Simulation summary

amorphous TiO<sub>2</sub> with 4.1 OH sites per square nanometer on which Ru(PhEt)(Et-chd) has chemisorbed by Ru-O bond formation and H transfer from surface O-H to the Et-chd ligand, reaction Ru(PhEt)(Et-chd·H)* + H2 → RuH(PhEt)(Et-chd·H)* + H* (with that H on an atom that held the fragment), 1.46 nm² surface unit cell, gas-phase pressure of 10 Pa by transition-state theory on rev-vdW-DF2//r²SCAN+rVV10 (remark: not checked against measurements; a lower path may exist; one patch of a glass that a learned potential made; the precursor's own reaction is doubtful; with estimated vibrations) → Arrhenius activation energy of the reaction from the adsorbed state (250 °C) 1.25 eV, log10 of the forward rate per site in s⁻¹, ignoring the reverse reaction (250 °C) -7.8
bare Pt(111), H2 adsorbed on a full inhibitor layer of 3-hexyne (bound by hexyne → C6H9* + ½ H2; 3.0 per nm²), 1.67 nm² cell by RPBE//r²SCAN+rVV10 (remark: r2SCAN+rVV10 missed its lab check on layers' densities and losses) → molecular adsorption energy (negative if bound) 0.03 eV
Si<sub>0.5</sub>Ge<sub>0.5</sub>(100)-(2×1):Cl (1 Cl per dimer atom), reaction Cl* + SiH3Cl → H* + SiH2Cl2, 1.22 nm² supercell by HSE06-D3(BJ)//r²SCAN+rVV10 (remark: r2SCAN+rVV10 missed its lab check on barriers; one random arrangement of the alloy) → activation barrier (from the adsorbed state) 1.40 eV, transition-state energy (relative to the separated reactants) 1.14 eV
Mo (110), bare, MoO2Cl2 adsorbed on a full inhibitor layer of hexanethiol (bound by HexSH → C6H13S* + ½ H2; 5.9 per nm²), 1.54 nm² supercell by r²SCAN+rVV10 (remark: it binds more strongly between the inhibitors) → shortest distance from the molecule's Mo to an inhibitor's H 3.08 Å, height of the precursor's Mo above the undisturbed layer's top heavy atom 3.0 Å, net Bader charge of the adsorbed molecule -0.36 e
Si(100) (2×1) reconstructed surface with every dimer atom capped by one H, reaction Si-H* + NiCp2 → Si-Ni(C5H5)* + CpH (NiCp2 = bis(cyclopentadienyl)nickel), 1.18 nm² surface unit cell, gas-phase pressure of 10 Pa by transition-state theory on r²SCAN+rVV10 (remark: this method missed its lab check on sticking probabilities; a spin crossing wasn't calculated; its electronic state is in doubt) → log10 of the net rate per site in s⁻¹, ignoring competing reactions (150 °C) -5.2, log10 of the net rate per site in s⁻¹, ignoring competing reactions (250 °C) -4.4, log10 of the net rate per site in s⁻¹, ignoring competing reactions (350 °C) -3.8, log10 of the net rate per site in s⁻¹, ignoring competing reactions (450 °C) -3.3
W (110), bare, reaction MoCp2H2 → MoH(C5H5)2* + H* (MoCp2H2 = bis(cyclopentadienyl)dihydridomolybdenum) at a full inhibitor layer of bis(dimethylamino)dimethylsilane (bound by SiMe2(NMe2)2 → SiC4H12N* + C2H6N*; 1.3 per nm²), 1.48 nm² surface unit cell, gas-phase pressure of 10 Pa by transition-state theory on optB88-vdW//r²SCAN+rVV10 (remark: not checked against measurements; from a constrained structure, not a true saddle; the inhibitors move aside, over an unknown barrier; the top may be a constrained point on the way into the layer; with estimated vibrations) → log10 of the rate constant of the reaction from the adsorbed state in s⁻¹ (250 °C) -9.2
hexagonal La<sub>2</sub>O<sub>3</sub>(0001) surface with a hydroxyl density of 10.0 OH/nm², bis(ethylcyclopentadienyl)ruthenium adsorbed on a full inhibitor layer of butanethiol (bound by BuSH + OH* → C4H9S* + H2O; 5.8 per nm²), 1.20 nm² supercell by r²SCAN+rVV10 (remark: not checked against measurements; crowded by its periodic images; the slab has a lower form; the surface has many forms, and lower ones may exist) → molecular adsorption energy (negative if bound) -0.58 eV
bare cubic TaN(100), distorted, reaction [C5H14NSi]* + Hf(NMe2)4 → NMe2* + [C5H14NSi]Hf(NMe2)3* (Hf(NMe2)4 = tetrakis(dimethylamido)hafnium) at a full inhibitor layer of (dimethylamino)trimethylsilane (bound by SiMe3(NMe2) → SiC5H14N* + ½ H2; 1.9 per nm²), 1.54 nm² surface unit cell, gas-phase pressure of 10 Pa by transition-state theory on rev-vdW-DF2//r²SCAN+rVV10 (remark: not checked against measurements; an upper limit; from a constrained structure, not a true saddle; its electronic state is in doubt; the ideal slab's distortion is peculiar to this cell; the true top may be higher; with estimated vibrations) → log10 of the rate constant of the reaction from the adsorbed state in s⁻¹ (250 °C) -19.9
bare Ru(0001), reaction C2F3O2* → C2F3O* + O* at a full inhibitor layer of CF3COOH (bound by CF3COOH → C2O2F3* + ½ H2; 6.3 per nm²), 1.57 nm² cell by transition-state theory on rev-vdW-DF2//r²SCAN+rVV10 (remark: r2SCAN+rVV10 missed its lab check on layers' densities and losses; faster ways of decomposing weren't searched; the loss may only thin the layer; the product can fall back, so it assumes a further step that takes 1 s; the products may lie far above their lowest places; with estimated vibrations) → log10 of the net rate per site in s⁻¹, ignoring competing reactions (150 °C) -9.6, log10 of the net rate per site in s⁻¹, ignoring competing reactions (250 °C) -7.8, log10 of the net rate per site in s⁻¹, ignoring competing reactions (350 °C) -6.6
bare TiC(100) slab, reaction Ru(dmbd)(CO)3 → Ru(dmbd)(CO)2* + CO* (Ru(dmbd)(CO)3 = tricarbonyl(2,3-dimethylbutadiene)ruthenium), 1.21 nm² surface unit cell, gas-phase pressure of 10 Pa by transition-state theory on rev-vdW-DF2//r²SCAN+rVV10 (remark: this method missed its lab check on sticking probabilities) → Arrhenius activation energy of the reaction from the adsorbed state (250 °C) 0.99 eV, log10 of the rate constant of the reaction from the adsorbed state in s⁻¹ (250 °C) 4.7, log10 of the reverse rate constant in s⁻¹ (250 °C) 1.8, log10 of the forward rate per site in s⁻¹, ignoring the reverse reaction (250 °C) 3.7
wurtzite CoO(0001) with 5.7 bridging OH per nm² (a model of cobalt's native oxide), reaction Mo(cht)(CO)3 → C10H7MoO3* + H* (by C-H scission, and then H2O leaves to the gas, taking the surface's OH with it; Mo(cht)(CO)3 = tricarbonyl(cycloheptatriene)molybdenum), 1.40 nm² cell by rev-vdW-DF2//r²SCAN+rVV10 (remark: r2SCAN+rVV10 missed its lab check on barriers; a lower path may exist; includes a rearrangement of the surface; the adsorbed molecule has a nearly broken bond; this method nearly closes the oxide's gap) → activation barrier (from the adsorbed state) 1.40 eV
OH-terminated amorphous HfO<sub>2</sub> (6.7 OH nm⁻²), reaction O-H* + HfCl4 → O-HfCl3* + HCl at a full inhibitor layer of butyltrihydroxysilane (bound by Si(nBu)(OH)3 + OH* → SiC4H11O3* + H2O; 4.2 per nm²), 1.19 nm² supercell by rev-vdW-DF2//r²SCAN+rVV10 (remark: not checked against measurements; an unconfirmed saddle; one patch of a glass that a learned potential made; other bonds change too; the reference layer relaxed to a lower form) → activation barrier (from the adsorbed state) 1.28 eV
pristine Si–Co–Si trilayer-terminated CoSi<sub>2</sub>(111), Mo(CO)6 adsorbed, 1.10 nm² supercell by rev-vdW-DF2//r²SCAN+rVV10 (remark: not checked against measurements; a lower, reacted state exists; includes a rearrangement of the surface; the adsorbed molecule has a nearly broken bond) → molecular adsorption energy (negative if bound) -0.45 eV
bare TiN(100), reaction [C4H9S]* + GaCl3 → Cl* + [C4H9S]GaCl2 at a full inhibitor layer of butanethiol (bound by BuSH → C4H9S* + ½ H2; 5.6 per nm²), 1.78 nm² cell by r²SCAN+rVV10 (remark: not checked against measurements; other bonds change too; the reference layer relaxed to a lower form) → reaction energy (from the separated reactants to the separated products) 0.85 eV
OH-terminated amorphous SiO<sub>2</sub> (4.1 OH nm⁻²), reaction O-H* + Ru(EtCp)2 → O-Ru(EtCp)* + EtCpH (Ru(EtCp)2 = bis(ethylcyclopentadienyl)ruthenium) at a full inhibitor layer of acetylacetone (enol) (bound by Hacac → C5H7O2* + H*; 0.7 per nm²), 1.45 nm² surface unit cell, gas-phase pressure of 10 Pa by transition-state theory on rev-vdW-DF2//r²SCAN+rVV10 (remark: not checked against measurements; one patch of a glass that a learned potential made; the slab has a lower form; with estimated vibrations) → log10 of the net rate per site in s⁻¹, ignoring competing reactions (250 °C) -13.7, log10 of the net rate per site in s⁻¹, ignoring competing reactions (350 °C) -11.7
bare Ir(111), reaction HfCl4 → HfCl3* + Cl* at a full inhibitor layer of aniline (bound by aniline → aniline*; 1.3 per nm²), 1.59 nm² cell by optB88-vdW//r²SCAN+rVV10 (remark: not checked against measurements) → transition-state energy (relative to the separated reactants) -2.17 eV, activation barrier (from the adsorbed state) 0.35 eV, shift of the transition-state energy by the inhibitor (inhibited less uninhibited surface, each at its best site) -0.87 eV, reaction energy (from the separated reactants to the adsorbed products) -2.59 eV
amorphous Si<sub>3</sub>N<sub>4</sub> with 4.3×10¹⁴ cm⁻² NH<sub>2</sub> and 4.3×10¹⁴ cm⁻² NH, reaction N-H* + Hf(NMe2)4 → N-Hf(NMe2)3* + HNMe2 (Hf(NMe2)4 = tetrakis(dimethylamido)hafnium) at a full inhibitor layer of phenol (bound by phenol → C6H5O* + H*; 1.7 per nm²), less one molecule per cell,, 1.16 nm² supercell by ωB97M-V//r²SCAN+rVV10 (remark: not checked against measurements; its edge-sharing tetrahedra may be unusually reactive; one patch of a glass that a learned potential made; the slab has a lower form) → transition-state energy (relative to the separated reactants) -0.81 eV, activation barrier (from the adsorbed state) 0.40 eV, shift of the transition-state energy by the inhibitor (inhibited less uninhibited surface, each at its best site) 0.17 eV, reaction energy (from the separated reactants to the adsorbed products) -1.60 eV, reaction energy (from the separated reactants to the separated products) -1.33 eV
Cu2O(100) with 5.6 bridging OH per nm² (a model of copper's native oxide), carrying the product of O-H* + Ru(EtCp)(NC4H4) → O-Ru(EtCp)* + pyrrole, reaction Ru(EtCp)* + H2 → RuH(EtCp)* + H* (with that H on an atom that held the fragment), 1.43 nm² supercell by HSE06-D3(BJ)//r²SCAN+rVV10 (remark: not checked against measurements; the precursor's own reaction is doubtful) → reaction energy (from the separated reactants to the adsorbed products) 0.19 eV
Co (0001), bare, reaction CoCp(CO)2 → Co(CO)2* + C5H5* (CoCp(CO)2 = dicarbonyl(cyclopentadienyl)cobalt), 0.84 nm² surface unit cell, gas-phase pressure of 10 Pa by transition-state theory on optB88-vdW//r²SCAN+rVV10 (remark: r2SCAN+rVV10 missed its lab check on sticking probabilities; a higher saddle may lie on the way; a lower path may exist; a structure isn't fully relaxed; an unconfirmed saddle; other bonds change too; the product can fall back, so it assumes a further step that takes 1 s; with estimated vibrations) → log10 of the net rate per site in s⁻¹, ignoring competing reactions (150 °C) 0.9, log10 of the net rate per site in s⁻¹, ignoring competing reactions (250 °C) 0.8, log10 of the net rate per site in s⁻¹, ignoring competing reactions (350 °C) 0.8, log10 of the net rate per site in s⁻¹, ignoring competing reactions (450 °C) 0.8
amorphous WO3 with 4.1 OH per nm² (a model of tungsten's native oxide), carrying the product of O-H* + Ru(cymene)(chd) → O-Ru(chd)(cymene·H)*, reaction Ru(chd)(cymene·H)* + H2 → RuH(chd)* + cymene·H2 (with further changes of bonds), 1.46 nm² surface unit cell, gas-phase pressure of 10 Pa by transition-state theory on optB88-vdW//r²SCAN+rVV10 (remark: not checked against measurements; a lower path may exist; one patch of a glass that a learned potential made) → Arrhenius activation energy of the reaction from the adsorbed state (250 °C) 1.07 eV, log10 of the rate constant of the reaction from the adsorbed state in s⁻¹ (250 °C) 0.9, log10 of the reaction probability per collision (250 °C) -11.5
Rh (111), bare, reaction [C6H5N]H* + Ru(EtCp)2 → [C6H5N]Ru(EtCp)* + EtCpH (Ru(EtCp)2 = bis(ethylcyclopentadienyl)ruthenium) at a full inhibitor layer of aniline (bound by aniline → C6H6N* + ½ H2; 3.0 per nm²), less one molecule per cell,, 0.99 nm² surface unit cell, gas-phase pressure of 10 Pa by transition-state theory on rev-vdW-DF2//r²SCAN+rVV10 (remark: not checked against measurements; an unconfirmed saddle; its electronic state is in doubt; r2SCAN+rVV10's magnetism here may be an artefact; with estimated vibrations) → log10 of the rate constant of the reaction from the adsorbed state in s⁻¹ (250 °C) -7.9
OH-terminated amorphous Al<sub>2</sub>O<sub>3</sub> (7.2 OH nm⁻²), reaction C6H15OSi* + H2 → C6H16OSi + H* at a full inhibitor layer of butyl(dimethylamino)dimethylsilane (bound by SiMe2(nBu)(NMe2) + H* → SiC6H15* + C2H7N; 2.7 per nm²), 1.11 nm² supercell by r²SCAN+rVV10 (remark: one patch of a glass that a learned potential made; the slab has a lower form) → H-O distance at the transition state (a bond that the reaction forms) 1.08 Å, H-Al distance at the transition state (a bond that the reaction forms) 1.79 Å, H-H distance at the transition state (a bond that the reaction breaks) 1.25 Å, O-Al distance at the transition state (a bond that the reaction breaks) 2.02 Å, lower bound on the transition state's imaginary frequency 281 cm-1, zero-point correction to the transition-state energy (relative to the separated reactants) 0.14 eV
hydroxylated monoclinic ZrO2(-111), with 4.5 bridging OH per nm², carrying the product of O-H* + Ru(EtCp)(dmpd) → O-Ru(EtCp)* + Hdmpd, reaction Ru(EtCp)* + H2 → RuH* + EtCpH, 1.33 nm² cell, gas at 10 Pa by transition-state theory on rev-vdW-DF2//r²SCAN+rVV10 (remark: not checked against measurements; a barrierless path may exist; from a constrained structure, not a true saddle; includes a rearrangement of the surface; with estimated vibrations) → log10 of the net rate per site in s⁻¹, ignoring competing reactions (150 °C) -24.7, log10 of the net rate per site in s⁻¹, ignoring competing reactions (250 °C) -18.5, log10 of the net rate per site in s⁻¹, ignoring competing reactions (350 °C) -14.4, log10 of the net rate per site in s⁻¹, ignoring competing reactions (450 °C) -11.4
AlN(0001), with NH2 on three in four of the top Al atoms and NH3 on the rest, carrying the product of N-H* + Ru(EtCp)(NC4H4) → N-Ru(EtCp)* + pyrrole, reaction Ru(EtCp)* + H2 → RuH(EtCp)* + H* (with that H on an atom that held the fragment), 1.00 nm² supercell by optB88-vdW//r²SCAN+rVV10 (remark: not checked against measurements; the polar slab has an unscreened field; the precursor's own reaction is doubtful) → activation barrier (from the adsorbed state) 1.02 eV, transition-state energy (relative to the separated reactants) 0.91 eV, reaction energy (from the separated reactants to the adsorbed products) 0.02 eV